Calculated properties

* MnMgB₂O₅ in P1̄, no. 2: Boltzmann equation in the hybrid HSE06 (remark: without scattering by spins) ratio of κL along the most conductive direction to that along the least conductive at room temperature (Boltzmann transport, HSE06) 1.58, lowest principal lattice thermal conductivity (LTC) at room temperature from an HSE06 phonon BTE calculation 3.64 W/(m·K), HSE06-BTE ⟨κl⟩ at room temperature 4.65 W/(m·K), directionally averaged HSE06 κL at room temperature with 20 nm grains 2.5 W/(m·K)